DFT results

Crystal & Space group & System & Theory & Remark & Result \\
\hline
a-InGaZnO₄ (low density, 4.75 g/cc) & - & In atom (neighbours O at 2.04, 2.13, 2.18, 2.29 and 2.34 Å; H at 1.97 Å; nearest metal Ga at 3.04 Å; 1.97 Å from the defect) at an O vacancy holding one H (charge 0; as H on metal; the missing O was bonded to 2 In and 1 Zn; nearest metals Zn at 1.7 Å, In at 2.3 Å, In at 2.4 Å, Ga at 3.2 Å and Ga at 3.7 Å) & HSE06 on r2SCAN geometries & not checked against measurements; a learned potential made the glass; this method's Ga and In couplings were 30 to 70% too small in two measured radicals; the isotropic part lacks core polarization; this form is never the stable one in HSE06 & isotropic ¹¹⁵In hyperfine coupling 292 MHz; principal ¹¹⁵In hyperfine value (smallest in size) 276 MHz; principal ¹¹⁵In hyperfine value (middle in size) 278 MHz; principal ¹¹⁵In hyperfine value (largest in size) 321 MHz \\
a-Si₃N₄ surface bearing 4.3 NH₂ groups and 4.3 NH groups per nm² & - & reaction Ru(chd)(CO)3 → Ru(chd)(CO)2* + CO (Ru(chd)(CO)3 = tricarbonyl(1,3-cyclohexadiene)ruthenium), simulation cell cross-section 1.16 nm² & rev-vdW-DF2//r2SCAN+rVV10 & not checked against measurements; its edge-sharing tetrahedra may be unusually reactive; one patch of a glass that a learned potential made; the slab has a lower form & reaction energy (from the separated reactants to the adsorbed products) 0.31 eV; reaction energy (from the separated reactants to the separated products) 0.50 eV; desorption energy of the gaseous product 0.19 eV \\
Rh & Fm-3m & free-standing 0.76 nm thick (100) film, 4 atomic layers, with 6.9 F atoms/nm² adsorbed in an ordered layer on the top face & PBEsol on rescaled r2SCAN geometries & not checked against measurements & adsorption energy per F atom (against ½ F2, negative if bound, without zero-point energy) -2.88 eV \\
OH-terminated amorphous SiO₂ (4.1 OH nm⁻²) & - & reaction O-H* + PCl3 → O-PCl2* + HCl, at a gas pressure of 10 Pa, in a 1.45 nm² simulation cell & transition-state theory on optB88-vdW//r2SCAN+rVV10 & r2SCAN+rVV10 missed its lab check on sticking probabilities; one patch of a glass that a learned potential made; the slab has a lower form & log10 of the net rate per site in s⁻¹, ignoring competing reactions (150 °C) -7.6; log10 of the net rate per site in s⁻¹, ignoring competing reactions (250 °C) -6.1; log10 of the net rate per site in s⁻¹, ignoring competing reactions (350 °C) -5.0; log10 of the net rate per site in s⁻¹, ignoring competing reactions (450 °C) -4.2 \\